SiH$_2$N(C(CH$_3$)(NCH(CH$_3$)$_2$))(CH(CH$_3$)$_2$) adsorbate on the (111) face of copper
functional: rev-vdW-DF2
shortest bond from adsorbate N to surface Cu: 2.10 Å
shortest bond from adsorbate Si to surface Cu: 2.41 Å
longest C-C bond length within the adsorbate: 1.53 Å
longest C-N bond length within the adsorbate: 1.49 Å
N-Si bond length within the adsorbate: 1.81 Å
longest Si-H bond length within the adsorbate: 1.51 Å